First-principles data

At the r²SCAN level, BaCuPuS3 (No. 63) shows an other spins edge below the valence band top of 1.16 eV and an other spins edge above the conduction band bottom of 0.37 eV.